The (101) face of Li2Sr3 in No. 136 (Sr-terminated, with Li beneath) was studied in r2SCAN meta-GGA, where its work function equals 2.59 eV.
The (150) face of Fe2S2Tl in No. 63 (S-terminated, with TlFe2 beneath) was studied in r2SCAN meta-GGA, where its work function equals 3.99 eV.
Within r2SCAN meta-GGA, the (100) face of La3Rh4Sn13 in No. 223 (terminated by half a layer of Sn, with La2Sn5 beneath) is found to have a work function of 3.83 eV.
The (001) surface of U2W3Si4 in P21/c (ending in W over U) was studied in r2SCAN meta-GGA, where its work function equals 3.47 eV.